First-principles data

We ran HISS on N_O with added H near the a-Al2O3/a-InGa3Zn2O8 interface (0.2 Å into the amorphous InGa3Zn2O8 from interface 1) (remark: one site in one model; includes a wider rearrangement of the stack; an unsure charge correction; the passivant doesn't stay bonded at the defect; its depth differs with its charge; not checked against measurements) and found that its energy gain on capture of a free H atom (positive if bound), Fermi level at the centre of the a-InGa3Zn2O8 gap is 4.76 eV.
When an As vacancy with extra H near the In-terminated InAs(001)/Al2O3 interface (2.0 Å into the InAs from interface 1, the upper cation-terminated (001) face of InAs against Al2O3) is calculated with HSE (remark: one site in one model; a nearby site is lower; a lower state of another sort isn't counted; includes a wider rearrangement of the stack; the defect moves or rebonds away from this site; its depth differs with its charge; not checked against measurements), the dissociation energy for release of a free H atom, defect charge q = +1 in both initial and final states is 1.04 eV and the H binding energy Eb (free-atom reference, positive if bound, EF at the InAs CBM) is 1.59 eV.
When S on N's site with added H near the interface of Si3N4 on the polar faces of GaN (3.9 Å into the GaN from interface 1, the Ga face, (0001), of GaN against Si3N4) is calculated with r²SCAN (remark: one site in one model; not checked against measurements), the dissociation energy for release of a free H atom, defect charge q = +1 in both initial and final states is -0.10 eV, the binding energy relative to an isolated H atom (positive if bound) with the Fermi level at the valence band maximum of GaN is 2.42 eV, the H binding energy Eb (free-atom reference, positive if bound, EF at GaN midgap) is 1.24 eV and the H binding energy Eb (free-atom reference, positive if bound, EF at the GaN CBM) is 0.73 eV.
We ran HISS on substitutional carbon on the oxygen site with additional hydrogen in the vicinity of the amorphous Al2O3/bixbyite In2O3(001) interface (0.4 Å into the amorphous Al2O3 from interface 1) (remark: one site in one model; the defect moves or rebonds away from this site; the passivant doesn't stay bonded at the defect; includes a wider rearrangement of the stack; an unsure charge correction; its depth differs with its charge; not checked against measurements) and found that its dissociation energy for release of a free H atom, defect charge q = +6 in both initial and final states is 3.59 eV.
We ran HSE on a near-interface V_N–H defect in the Al2O3/Al0.25Ga0.75N(0001) stack (1.5 Å into the Al0.25Ga0.75N from interface 1, the Ga face, (0001), of Al0.25Ga0.75N against Al2O3) (remark: one site in one model; includes a wider rearrangement of the stack; not checked against measurements) and found that its dissociation energy for release of a free H atom, defect charge q = 0 in both initial and final states is 2.66 eV.
When N_O with added H near the a-Al2O3/a-InGaZnO4 interface (6.6 Å into the amorphous InGaZnO4 from interface 2) is calculated with r²SCAN (remark: one site in one model; includes a wider rearrangement of the stack; the passivant doesn't stay bonded at the defect; not checked against measurements), the Eb(H) at EF = EC of a-InGaZnO4 (vs. free H atom, Eb > 0 means bound) is 3.53 eV.
We ran HSE on a Ga vacancy with added H near the interface of Al2SiO5 on GaN(0001) (3.5 Å into the GaN from interface 1, the Ga face, (0001), of GaN against Al2SiO5) (remark: one site in one model; the defect moves or rebonds away from this site; includes a wider rearrangement of the stack; an unsure charge correction; not checked against measurements) and found that its dissociation energy for release of a free H atom, defect charge q = +4 in both initial and final states is 3.82 eV, its dissociation energy for release of a free H atom, defect charge q = +3 in both initial and final states is 3.94 eV, its binding energy relative to an isolated H atom (positive if bound) with the Fermi level at the valence band maximum of GaN is 3.82 eV and its H binding energy Eb (free-atom reference, positive if bound, EF at GaN midgap) is 3.92 eV.
We ran r²SCAN on C_O with added H near the a-HfO2/a-In2O3 interface (6.4 Å into the amorphous In2O3 from interface 1) (remark: one site in one model; includes a wider rearrangement of the stack; an unsure charge correction; not checked against measurements) and found that its dissociation energy for release of a free H atom, defect charge q = +5 in both initial and final states is 4.37 eV and its dissociation energy for release of a free H atom, defect charge q = +4 in both initial and final states is -0.50 eV.